At the PBEsol level, the (100) GeSi5 surface in Pmn21 (7.7 Å film, hydrogen-capped) shows an EA of 3.56 eV.
According to HSE12, a 2D slab of HfSe2 in R-3m (2 layers) has an EA of 4.83 eV.
At the r²SCAN level, the (11-20) surface of InAl3As2Sb2 in R3m (4.3 Å film) shows an EA of 3.62 eV.
According to r²SCAN, a neutral S monovacancy (V_S) (site 2 of 3) in a sheet of Sb2S3 (30-atom cell) has an EA of 3.85 eV.
According to HSE06, the (010) Be2HgZnS4 surface in Cm (9.2 Å film) has an EA of 3.33 eV.
At the r²SCAN level, the (100) ZrTi2GeO8 surface in Cmm2 (9.7 Å film) shows an EA of 6.02 eV.
According to HSEsol, the (100) ordered Ga0.2Al0.8N surface in I-4 (10.4 Å film) has an EA of 4.69 eV.
At the PBEsol level, the (11-20) Sr2CuO2Br surface in R-3m (6.0 Å film) shows an EA of 1.77 eV.
According to PBEsol, a thin film exposing the (010) face of Mg2BN2Br (about 10 Å thick, with Ga for the outermost B) has an EA of 3.12 eV.
At the HSE06 level, the (110) Rb2IrO2F4 surface in C2/m (20.7 Å film) shows an EA of 3.64 eV.
At the HISS level, the (100) NaCuZrTe3 surface in Pnma (22.1 Å film) shows an EA of 3.36 eV.
At the HSE12s+SOC level, the (100) surface of Tl4InBr5 in I4/m (10.3 Å film) shows an EA of 2.83 eV.